{"formula": "C", "sg": "Fd-3m", "case": "B on C's site next to Mg on C's site, charge +1, C3v symmetry", "xc": "PBEsol at r2SCAN's lattice", "⟨d(B–C)⟩ over 3 C neighbors of the defect B [Å]": 1.527}